With GGA-PBEsol, we obtain for tetragonal (P42/nmc) HfO2 with Mg on 3.12% of the cation sites and Ta on 6.25% of the cation sites (stress-free, one quasi-random Hf29Ta2MgO64 cell) (remark: the same calculation in r2SCAN+rVV10 missed its lab check) a ΔE relative to the polar Pca2_1 phase of 65.5 meV per formula unit.

With DD-RSH-CAM, we obtain for Co at an interstitial site (Co_i) in tetragonal HfSiO4 (space group I4_1/amd, #141) (remark: a lower state may be missing; this method missed its lab check on levels) an emission FWHM at 300 K for hole capture in charge state +1 of 0.73 eV.

With harmonic transition-state theory on RPBE//rev-vdW-DF2, we obtain for CH3CH2OH* + F* -> CH3CH2O* + HF* on Pt (111) (remark: a lower minimum lies just before the saddle) a log10 of the site-normalized forward rate constant in s⁻¹ at unit coverages, 200 °C of 12.5, a log10 of the site-normalized forward rate constant in s⁻¹ at unit coverages, 300 °C of 12.3 and a log10 of the site-normalized forward rate constant in s⁻¹ at unit coverages, 400 °C of 12.2.

With HSE06-D3(BJ)//r²SCAN+rVV10, we obtain for the reaction O-H* + O-Mg(C5H5)* → (O)2Mg* + CpH (later ligand exchange; following O-H* + MgCp2 → O-Mg(C5H5)* + CpH; the grafted Mg is bonded to two O and one OH of the surface) on (-111) surface of monoclinic HfO2, hydroxylated with 2.3 terminal and 2.3 bridging OH per nm² (1.31 nm² cell) (remark: r2SCAN+rVV10 missed its lab check on barriers) an activation energy of 1.41 eV, a backward activation energy from the adsorbed product complex of 0.04 eV and an effective activation barrier E_eff (maximum height of any state above any preceding state, desorption included) of 2.70 eV.

Calculations on the 18 O atoms (those within 4 Å of the defect) at an O vacancy with one H 3.4 Å away (charge -1; as H on metal; the missing O was bonded to 3 In and 1 Zn; the metals nearest to the vacant site are In at 1.7 Å, Zn at 2.0 Å, Zn at 2.2 Å, Zn at 2.7 Å and Zn at 3.0 Å) in amorphous In-Zn oxide (In:Zn = 1:3) with r²SCAN (remark: not checked against measurements; a learned potential made the glass; it may ionize in a larger cell; metals trap two of the electrons, and in HSE06 such forms are almost never as stable as charge +1; without the cell's charged background, about 0.2 eV higher per unit of positive charge) yield a mean O 1s ΔBE (initial state, same atoms, defective minus defect-free) of 0.03 eV.

With LAK on r²SCAN geometries, we obtain for an O atom (bonded to 1 In and 2 Zn; 3.70 Å from the defect) at an O vacancy (charge +2; the missing O was bonded to 1 In and 3 Zn; nearest metals Zn at 1.9 Å, Zn at 2.1 Å, In at 2.5 Å, Zn at 2.6 Å and Zn at 3.1 Å) in amorphous In-Ga-Zn oxide (In:Ga:Zn = 2:1:3) (remark: such values missed their lab check; a learned potential made the glass) a NQCC C_Q for ¹⁷O of -3.07 MHz.

With HSE06 on r²SCAN geometries, we obtain for an O atom (bonded to 2 In and 2 Zn; 3.01 Å from the defect) at an O vacancy (charge 0; the missing O was bonded to 1 In and 3 Zn; nearest metals Zn at 1.7 Å, Zn at 1.8 Å, In at 2.2 Å, Zn at 2.7 Å and In at 3.0 Å) in amorphous In-Zn-O with In:Zn = 1:2 (remark: such values missed their lab check; a learned potential made the glass; it may ionize in a larger cell; includes a lasting rearrangement of the glass) a NQCC C_Q for ¹⁷O of 1.61 MHz.

Calculations on vacancy-mediated Nb diffusion in cubic RhAl (space group Pm-3m, #221) (on Rh's site, paired with a vacancy of Rh, rich limits set by the pure elements or spontaneous vacancies, ignoring other compounds) with PBEsol on r²SCAN geometries (remark: the same calculation in r2SCAN missed its lab check; an upper bound; diffusion in real samples may be far faster) yield a Q with thermal equilibrium vacancies (Rh-rich limit) of 5.40 eV and a Q with thermal equilibrium vacancies (Al-rich limit) of 3.46 eV.

With PBEsol on HSE06 geometries, we obtain for P on the Ga site (P_Ga) in zinc-blende GaP (charge -1, spin 1/2, about C3v symmetry, nucleus: P with 1 P at 2.29 Å and 3 Ga at 2.35 to 2.36 Å, 2.29 Å from the atom with the most spin, mean of 3 alike) a spin-up minus spin-down electron count in the atom's Voronoi cell of 0.109 electrons.

Calculations on Ba,Ta-codoped polar orthorhombic ZrO2 (Pca2₁) with 3.12% Ba and 6.25% Ta on the cation sites (stress-free, one quasi-random Zr29Ta2BaO64 cell, uniform polarization reversal with oxygen crossing the cation planes, through Pbcm) with r²SCAN+rVV10 yield a mean anion–cation relative displacement of 0.696 angstrom and an effective charge per anion over the polarization reversal path of -2.03 e.

Calculations on an O vacancy with added 2 H near the interface of SiO2 on the polar faces of 4H-SiC (model 3) (0.8 Å into the amorphous SiO2 from interface 1, the Si face, (0001), of 4H-SiC against SiO2) with TASK (remark: one site in one model; one charge is only metastable; the same calculation in HSE06 missed its lab check) yield a (+1/0) charge transition level above the VBM of 4H-SiC of -0.24 eV and a (0/-1) charge transition level above the VBM of 4H-SiC of 3.27 eV.

With optB88-vdW//rev-vdW-DF2, we obtain for HI(ads) on CH2CHCH2-precovered Mo(110) with a CH2CHCH2 areal density of 2.7 × 10^14 cm⁻² (1.12 nm² cell) (remark: the same calculation in rev-vdW-DF2 missed its lab check on clean surfaces) an energy of adsorption (negative = exothermic) of -0.81 eV.

Calculations on a Mo dopant on a Ti site (Mo_Ti) in rutile TiO2 (charge -1, spin 3/2, about D2h symmetry, nucleus: Ti with 6 O at 1.92 to 2.00 Å, 3.56 Å from the atom with the most spin, mean of 4 alike) with HSE (remark: hardly checked against measurements for such a metal; much of the isotropic part may be the PAW potential's error; the orbital term is left out, and may be large) yield an isotropic hyperfine parameter a for ⁴⁷Ti of -0.62 MHz.

Calculations on the reaction CH4* → CH3* + H* on Al-terminated D023-ZrAl3(110) with RPBE//rev-vdW-DF2 yield an E_a from the adsorbed reactant of 1.55 eV and a TS energy vs. gas-phase reactant of 1.60 eV.

Calculations on a Ge dopant on a P site (Ge_P) in zinc-blende InP (space group F-43m, #216) (charge 0, spin 1/2, about C1 symmetry) with HSE (remark: sensitive to the k-mesh) yield a sum of Ge atomic spin populations of 0.32 electrons, a sum of In atomic spin populations of 0.18 electrons and a sum of P atomic spin populations of 0.50 electrons.

With HSE, we obtain for the B-Li pair (B_Ga–Li_Ga) in wurtzite GaN (space group P6_3mc, #186) (net spin 1 μB at charge +1 and 0 μB at charge 0, in a metastable form at charge +1) (remark: the same atoms are lower as another defect; such values missed their lab check) an effective harmonic phonon energy of the q = +1 potential energy curve in the +1/0 configuration coordinate diagram of 35 meV, a reorganisation energy λ for q = 0, starting at the q = +1 equilibrium geometry of 0.77 eV, an electron–phonon coupling strength (Huang–Rhys factor) in charge state 0, from the geometry of charge state +1 of 16, an effective harmonic phonon energy of the q = 0 potential energy curve in the +1/0 configuration coordinate diagram of 44 meV and a luminescence band width at 0 K for capture of an electron by the defect with charge +1 of 0.47 eV.

With HSE06 ΔSCF on r²SCAN+rVV10 geometries, we obtain for a Si atom (in Cl2HSi; bonded to H and 2 Cl, and to O of the surface) of reacted SiHCl3 (split into Cl2HSi (on O) and Cl (on In)) on pristine bixbyite-type In2O3(111) (coverage 0.56 per nm²) (remark: its lab check passed, but had no case like this; other products may be lower) an E_B(Si 2p3/2) (adsorbate-free surface E_vac = 0, calibrated to one experimental line) of 108.33 eV.

With optB86b-vdW on r²SCAN geometries, we obtain for a Sb dopant on a Ni site (Sb_Ni) in cubic NiSi2 (space group Fm-3m, #225) (remark: not checked against measurements) a heat of solution of antimony (references: bulk Sb and bulk Ni) of 5.28 eV.

Calculations on a zinc cluster of 5 atoms on Ru(0001) precovered with a complete H layer in fcc threefold hollows (lowest form found, unreacted with the surface) with RPBE (remark: the same calculation in r2SCAN+rVV10 missed its lab check; a larger cell may hold a lower, longer shape) yield an energy per metal atom referenced to the bulk phase of the metal of 0.42 eV, a per-atom atomization energy of the supported cluster, to free atoms and the bare surface of 0.32 eV and a reaction energy for dissociation into adsorbed fragments of 3 and 2 atoms of 0.41 eV.

With PBEsol on HSE06 geometries, we obtain for Rh on Si's site in beta-Si3N4 (space group P63/m) (charge -2, spin 3/2, about Cs symmetry, nucleus: Si with 4 N at 1.64 to 1.76 Å, 3.08 Å from the atom with the most spin, mean of 2 alike) a spin-up minus spin-down electron count in the atom's Voronoi cell of 0.018 electrons.

Calculations on the bond-breaking step CH3CH2I* → C2H5* + I* on fluorine-precovered rhodium (111), 9.9 F nm⁻² (1.01 nm² cell) with rev-vdW-DF2 (remark: not checked against measurements) yield a reaction energy relative to isolated adsorbed species, without coadsorbate interactions of -0.52 eV.

With rev-vdW-DF2, we obtain for the reaction SiH4* → SiH3* + H* on Si-terminated IrSi(011) (axes b < a < c) precovered with 2.5 CH2CHCH2 per nm² (1.57 nm² cell) (remark: this method missed its lab check on clean surfaces' barriers; any barrier to entering the layer is left out) a TS energy vs. gas-phase reactant of -0.18 eV.

Calculations on a surface Ir atom (bonded to 9 Ir, and to C of the adsorbate; 0.1 Å above the adsorbate-free surface's top heavy atom; one of 2 alike) beside intact adsorbed CH2 on Ir(111) (clean surface) (coverage 0.98 per nm²) with PBEsol ΔSCF on r²SCAN+rVV10 geometries (remark: at best metastable, as a reacted form is lower) yield an Ir 4f7/2 core-level binding energy relative to E_F (calibrated against one experimental peak) of 60.52 eV and an Ir 4f7/2 CLS relative to the substrate component of -0.29 eV.

Calculations on one Ar atom in amorphous-phase MgAl2O4 (at one cell's bottleneck, in a ring of 4 Al, 1 Mg and 5 O atoms, centred 1.12 Å from the nearest atom of the undisturbed glass, closest contact Ar to Al 2.24 Å) with r²SCAN+rVV10 (remark: not checked against measurements; a learned potential made the glass; bonds of the glass change; a lower path may be missing) yield a permeation barrier (highest point on the lowest-barrier path through the glass, relative to the free gas) of 4.10 eV, a migration barrier from the lowest-energy site to the highest saddle point on the most favorable path through the glass of 3.40 eV and a change in the permeation barrier due to zero-point motion of 0.04 eV.

Calculations on an O atom (bonded to 3 Ga; 3.90 Å from the defect) at an O vacancy holding one H (charge -1; as H on metal; the missing O was bonded to 3 Ga; nearest metals Ga at 1.6 Å, Ga at 2.1 Å, Ga at 2.9 Å, In at 3.1 Å and In at 3.4 Å) in amorphous In-Ga-O with In:Ga = 1:2 with r²SCAN (remark: such values missed their lab check; a learned potential made the glass; metals trap two of the electrons, and in HSE06 such forms are almost never as stable as charge +1; includes a lasting rearrangement of the glass) yield a NQCC C_Q for ¹⁷O of 5.49 MHz and an electric field gradient asymmetry parameter of 0.59.

With HSE06 band edges on the r²SCAN+rVV10 line-up, we obtain for a shorted capacitor of polar (Pca21) Hf0.5Zr0.5O2 (001) between N-ended NbN(111) electrodes (8 cation planes thick, ordered alloy, rock-salt NbN strained to fit the film, abrupt single-domain model, polarization counted from cubic fluorite) (remark: this method missed its lab check; an electrode reconstructed) a p-type Schottky barrier with polarisation pointing towards the interface of 1.68 eV.

With ωB97X-D3(BJ), we obtain for an intermediate of the gas-phase silylation Ta((CH3)3CN)(N(CH3)2)3 + SiHCl3 → Ta((CH3)3CN)(N(CH3)2)2(SiCl3) + HN(CH3)2 (singlet, whose only reacting bonds are the old Ta-N and the new H-N) a separation of the hydrogen and nitrogen atoms between which the reaction forms a bond of 1.02 angstrom and a Mayer bond order (MBO) of the H–N bond created during the reaction of 0.94.

Calculations on SiH2I adsorbed on Si-terminated MnP-type RhSi(011) (axes b < a < c) precovered with 4.4 PF3 per nm² (1.58 nm² cell) with rev-vdW-DF2 yield a smallest bond length between Si of the adsorbate and Rh of the surface of 2.36 angstrom, a shortest adsorbate-surface Si-Si bond length of 2.55 angstrom, a smallest bond length between H of the adsorbate and Si of the surface of 1.70 angstrom, a r_max(Si–H), adsorbate-internal bonds of 1.68 angstrom and a Si–I bond distance in the adsorbate of 2.47 angstrom.

With r²SCAN on r²SCAN+rVV10 geometries, we obtain for an O atom (bonded to H and C, and to Zn of the surface; donating an H bond to S) of intact adsorbed MeOH on bare zinc-blende ZnS(110) (coverage 0.82 per nm²) a Bader atomic charge q(O) in the electronic ground state of -1.24 e, a QTAIM charge of O in the presence of the core hole, including the hole's charge of -0.77 e and a screening electrons gained by the adsorbate with the core hole (Bader count, which overstates charge transfer) of 0.20.

With RPBE//r²SCAN+rVV10, we obtain for the reaction O-H* + InCl3 → O-InCl2* + HCl (first ligand exchange) on hydroxylated β-Ga2O3(010), with 5.8 terminal OH and 5.8 bridging OH per nm² (1.37 nm² cell) (remark: not checked against measurements; a more strongly bound state lies off this path) a reactant adsorption energy (negative if bound) of -0.09 eV.

With transition-state theory on PBEsol with r²SCAN+rVV10's prefactor, we obtain for a single Cl adatom on one-layer MoTe2 (remark: the same calculation in r2SCAN+rVV10 missed its lab check on barriers; only a scale, as the barrier is under 3 kT) an adatom hop rate per path along the easy diffusion direction at 25 °C of 3.2e+11 s⁻¹, an adatom hop rate per path along the easy diffusion direction at 100 °C of 4.6e+11 s⁻¹, an adatom hop rate per path along the easy diffusion direction at 250 °C of 7e+11 s⁻¹ and an adatom hop rate per path along the easy diffusion direction at 400 °C of 8.8e+11 s⁻¹.

With binary-encounter-Bethe (BEB) theory on G0W0 levels//ωB97X-D3(BJ), we obtain for gaseous GeH(OMe)3 (name: trimethoxygermane) (remark: not checked against measurements) a k_iz (Maxwellian, T_e = 2 eV) of 2.6e-16 m³/s, a k_iz (Maxwellian, T_e = 3 eV) of 2.5e-15 m³/s, a k_iz (Maxwellian, T_e = 5 eV) of 1.9e-14 m³/s and a k_iz (Maxwellian, T_e = 10 eV) of 1.1e-13 m³/s.